DFT results

A neutral Sn atom on Si's site in H-covered Si(111) (1.15 nm² cell) was studied in r²SCAN+rVV10 (remark: this method missed its lab check), where its segregation energy from the eighth atomic layer to the top atomic layer (negative if favourable) equals 0.11 eV, its segregation energy from the eighth atomic layer to the second atomic layer (negative if favourable) equals -0.04 eV, its segregation energy from the eighth atomic layer to the third atomic layer (negative if favourable) equals -0.09 eV and its segregation energy from the eighth atomic layer to the fourth atomic layer (negative if favourable) equals -0.02 eV. A neutral Si atom on Ge's site in H-passivated Ge(111) (lateral cell area of 1.25 nm²) was studied in r²SCAN+rVV10 (remark: this method missed its lab check), where its segregation energy from the eighth atomic layer to the top atomic layer (negative if favourable) equals -0.15 eV, its segregation energy from the eighth atomic layer to the second atomic layer (negative if favourable) equals -0.02 eV, its segregation energy from the eighth atomic layer to the third atomic layer (negative if favourable) equals -0.01 eV and its segregation energy from the eighth atomic layer to the fourth atomic layer (negative if favourable) equals 0.00 eV. A neutral In atom on Si's site in H-passivated Si(111) (lateral cell area of 1.15 nm²) was studied in RPBE//r²SCAN+rVV10 (remark: r2SCAN+rVV10 missed its lab check), where its segregation energy from the eighth atomic layer to the top atomic layer (negative if favourable) equals 0.00 eV, its segregation energy from the eighth atomic layer to the second atomic layer (negative if favourable) equals -0.03 eV, its segregation energy from the eighth atomic layer to the third atomic layer (negative if favourable) equals -0.17 eV, its segregation energy from the eighth atomic layer to the fourth atomic layer (negative if favourable) equals -0.03 eV and its segregation energy from the eighth atomic layer to the top atomic layer, with that site's H gone to the gas as ½ H2 (negative if favourable) equals -0.10 eV.